First-principles data

compound  symmetry  theory  result
Ru₂RhNi  P3m1  PBE  near-Fermi-level density of states (DOS, window half-width ≈ 0.2 eV) 1.275 states/eV per atom; mean Fermi speed 3.217 10⁵ m/s; orientationally averaged unscreened plasma frequency 6.312 eV; basal-plane Drude plasma energy ħω_p 6.542 eV; intraband plasma energy for polarisation parallel to the c axis 5.825 eV; mean ρ_0 × λ over crystal directions 5.571 10⁻¹⁶ Ω m²
Mo4N3  I4/mmm  LDA  near-Fermi-level density of states (DOS, window half-width ≈ 0.2 eV) 0.862 states/eV per atom